Calculated properties

Within hybrid DFT (HSE06), the Ba$_2$LaAlTe$_5$(010) surface (Cmc2$_1$) (LaTe-terminated, with Te beneath, from the bulk band edges) is found to have an electron affinity (EA) of 3.60 eV.
the Bi$_2$Cu$_2$O$_2$TeS(100) surface (P4mm) (BiCuOTe-terminated, with BiCuOS beneath, from the bulk band edges) was studied in hybrid DFT (HSE06), where its electron affinity (EA) equals 3.77 eV.